## LaAs2 (P21/m)
MACE-MPA-0 (machine-learned potential) results
remark: without LO-TO splitting
top optical phonon: 169 cm-1